Computed values

At the PBE+D3(BJ) level, a nanosheet of WMoS₄ (Pmma) (4 monolayers) shows an ionization potential of 5.23 eV.
According to PBE+D3(BJ), PtTe2 (P-3m1) has a density of states within about 0.4 eV of the Fermi level of 0.382 states/eV per atom.
According to PBEsol, a (100) slab of Ga₃As₂Sb (C2) (6.2 Å slab) has an electron affinity of 4.77 eV.
According to LDA, S (Cmmm) has a density of states within about 0.2 eV of the Fermi level of 0.431 states/eV per atom and a mean Fermi velocity of 15.34 10⁵ m/s.
At the PBE+D3(BJ) level, CaF₂ (Pnma) (remark: doubtful: it includes the strain energy of another functional's geometry) shows a formation energy of -3.96 eV/atom. Experiment gives CaF2 (Fm-3m) a formation enthalpy of -1219.6 kJ/mol.
According to PBEsol, the (001) surface of rock-salt HfN (Fm-3m) (4.5 Å film) has a work function of 3.02 eV. Experiment gives HfN (Fm-3m) a work function of 3.7 eV.
At the LDA level, a (110) slab of zinc-blende SiGe (d_slab = 11.9 Å, hydrogen termination) shows an ionization potential of 4.26 eV.
At the PBEsol level, a (001) slab of CsSi (Cmcm) (5.8 Å slab) shows a work function of 2.57 eV.
According to RPBE, a (110) slab of zinc-blende AlAs (F-43m) (4.1 Å slab) (remark: doubtful: it includes the strain energy of another functional's geometry) has a surface energy of 0.51 J/m2.
According to r2SCAN, a (10-10) slab of In₂AlP₃ (P-3m1) (6.6 Å slab) has an ionization potential of 4.48 eV.
According to optB88-vdW, neutral antisite arsenic on the gallium sublattice (As_Ga) (next to 3 As and 1 Sb) in Ga₃AsSb₂ (P3m1) (supercell size: 24 atoms, reference: pure elements) (remark: doubtful: it includes the strain energy of another functional's geometry) has a formation energy of 1.53 eV.
According to PBEsol, Hf₃ZrNb₄N₈ (P-6m2) has a density of 10.57 g/cm³, a mean distance to the nearest neighbour of 2.205 Å, a lattice constant a of 6.057 Å, a lattice constant c of 5.490 Å, a mean distance from Zr to its 6 nearest neighbours of 2.263 Å and a mean distance from Hf to its 6 nearest neighbours of 2.244 Å.